First-principles data

PBEsol gives MgGa2(110) [I4/mmm, tetragonal] (8.6 Å thick) a surface formation energy of 0.64 J m⁻².
PBEsol predicts that Ba2Ag(10-10) [P-3m1, trigonal] (16.4 Å thick) has an E_vac − EF of 2.34 eV.
r2SCAN+SOC predicts that NiAg2Al5 [R3m, rhombohedral] has a DOS near EF (about ±0.4 eV) of 0.406 states/eV per atom.
r2SCAN+D3(BJ)-ATM gives GaTaO4(110) [I41md, tetragonal] (11.6 Å thick) an EA of 5.08 eV.
r2SCAN predicts that a Zr-for-Hf substitution in Hf2Ta2AlC3 [P63/mmc, hexagonal] (25% Zr-doped) has a lattice constant a of 3.195 Å, a lattice constant c of 24.47 Å, an average of the 6 shortest interatomic distances from the doping site of 2.328 Å and a relative change in mean atomic volume of 0.571 %.
HSE06 predicts that FeOs2RuAl8 [Pm, monoclinic] has a DOS near EF (about ±0.4 eV) of 0.209 states/eV per atom, a near-EF spin polarization of 4.35 % and a largest atomic spin magnetic moment of 2.311 μB.
MACE-MPA-0 (machine-learned potential) predicts that Ga8As3PSb4 [R-3m, rhombohedral] has an E_form of -0.01 eV per atom.
MACE-MPA-0 (machine-learned potential) predicts that a neutral Nb vacancy (site 2 of 3) in Nb4WCr3N4 [Amm2] (24-atom cell, from the pure elements) has a defect formation energy of 2.48 eV.
rVV10 predicts that the (001) surface of RuRh4 [I4/m] (3.8 Å film) has an E_vac − EF of 5.43 eV.
r2SCAN gives a Ga-for-Li substitution in Li2BaMg2Si2 [R-3m, rhombohedral] (1/14 substitution) a lattice constant a of 4.547 Å, a lattice constant c of 26.35 Å, an average of the 6 shortest interatomic distances from the doping site of 2.817 Å and a relative change in mean atomic volume of -0.263 %.
r2SCAN predicts that a Rb-for-Ba substitution in Ruddlesden-Popper Ba2ZrO4 (1/10 substitution) has a lattice constant a of 4.201 Å, a lattice constant c of 13.49 Å, an average of the 9 shortest interatomic distances from the doping site of 3.012 Å and a relative change in mean atomic volume of 0.319 %.
LDA gives a neutral Te-site vacancy (site 2 of 2) in ordered HgSe0.25Te0.75 [Pmn21, orthorhombic] (32-atom simulation cell) a computed gap between the highest occupied and lowest unoccupied levels of 0.140 eV.
r2SCAN+SOC predicts that Mg4IrCu2 [R-3m] has a DOS near EF (about ±0.2 eV) of 0.427 states/eV per atom.
PET-OMat-S (machine-learned potential) predicts that InAl4P2As3 [Cm, monoclinic] has an E_form of -0.47 eV per atom.
rMS-RPBEl gives a neutral Ru-site vacancy in Ta2W2Ru [I4/mmm, tetragonal] (25-atom cell, chemical potentials of the pure elements) (remark: doubtful: it includes the strain energy of another functional's geometry) a defect formation energy of 2.40 eV.
EAM (force field) predicts that WCo2Al [P4/mmm, tetragonal] has a c44 of 81.45 GPa, a VRH Poisson's ratio of 0.340, a longitudinal sound speed in the polycrystalline material of 4.441 km s⁻¹, a transverse sound velocity vt of the polycrystalline aggregate of 2.186 km s⁻¹ and a θD from elastic constants of 304.6 K.
HISS gives In2S3(100) [Imm2, orthorhombic] (11.8 Å thick) a valence band maximum below the vacuum level of 7.60 eV.
r2SCAN predicts that a neutral interstitial H atom in MgZn6O7 [R3, rhombohedral] (28-atom cell, chemical potentials of the pure elements) has a defect formation energy of 1.62 eV.
LDA predicts that W3Se5S [Cm, monoclinic] (remark: doubtful: it includes the strain energy of another functional's geometry) has an E_form of -0.66 eV per atom.
r2SCAN predicts that a neutral W-site vacancy (site 2 of 2) in TiNb2WC2 [Pm, monoclinic] (24-atom simulation cell) has an average outward displacement of the defect's nearest neighbors of 0.056 Å and a maximum host-atom displacement of 0.130 Å.
r2SCAN gives a neutral C vacancy (next to 6 V) in Ta3V2C5 [R-3m] (40-atom cell) a DOS near EF (about ±0.4 eV) of 0.418 states/eV per atom.
LAK predicts that a neutral Pt-site vacancy in NbPtS3Se [Pm, monoclinic] (24-atom simulation cell) has a DOS near EF (about ±0.4 eV) of 0.075 states/eV per atom.
PET-OMat-S (machine-learned potential) gives a Cd-for-Ag substitution in AgHg2GaS4 [I-42m, tetragonal] (1/4 substitution) a substitution energy E_sub of -0.62 eV.
HSE06 predicts that Ta2Ru3IrAl2(110) [P4mm, tetragonal] (8.7 Å thick) (remark: doubtful: it includes the strain energy of another functional's geometry) has a surface formation energy of 2.28 J m⁻².